First-principles data

Calculations on an O vacancy with added N near the interface of amorphous SiO2 on amorphous InGaZnO4 (0.8 Å into the amorphous InGaZnO4 from interface 1) with TASK (remark: one site in one model; a metastable level in HSE06; the glass itself may hold the carrier; includes a wider rearrangement of the stack; an unsure charge correction; the same calculation in HSE06 missed its lab check) yield a transition level above valence band of amorphous InGaZnO4 (+5/+4) of 2.36 eV and a transition level above valence band of amorphous InGaZnO4 (+4/+3) of 0.75 eV.
Calculations on a Ga vacancy near the interface of amorphous Al2O3 on amorphous InGaZnO4 (2.2 Å into the amorphous InGaZnO4 from interface 1) with TASK (remark: one site in one model; one charge is only metastable; the glass itself may hold the carrier; includes a wider rearrangement of the stack; the same calculation in HSE06 missed its lab check) yield a transition level above valence band of amorphous InGaZnO4 (+3/+1) of -0.32 eV and a transition level above valence band of amorphous InGaZnO4 (+2/+1) of -0.82 eV.
Calculations on O-vacancy defect near the interface of an amorphous HfO$_{2}$ film on amorphous InGaZnO$_{4}$ (distance from interface 2 into the amorphous InGaZnO$_{4}$: 2.0 Å) with HISS (remark: one site in one model; one charge is only metastable; the glass itself may hold the carrier; a nearby site is lower; a lower state of another sort isn't counted; a lower structure may be missing; the same calculation in HSE06 missed its lab check) yield a transition level above valence band of amorphous InGaZnO4 (+2/0) of 3.68 eV.